First-principles data

| crystal | system | functional | remark | binding energy Eb of the hafnium 4f7/2 level with respect to the vacuum level of the surface without adsorbates (calibrated to one measured line) [eV] |
|---|---|---|---|---|
| clean m-HfO2(001) | surface Hf atom (bonded to 4 O and 2 H; 0.8 Å below the adsorbate-free surface's top heavy atom) beside reacted SiHMe3 (split into C3H9Si (on Hf and O) and H (on Hf)), 0.95 nm⁻² coverage | PBEsol ΔSCF on r2SCAN+rVV10 geometries | its lab check passed, but had no case like this; the surface is metastable, as it has a lower form; its calibration, in a metal, may not carry over; other products may be lower; less sure for a transition metal in a compound | 21.75 |